Q: What does HSE06@PBE give for tetragonal Al3P2As (I-4m2, No. 119)?
A: The computed direct band gap is 2.585 eV.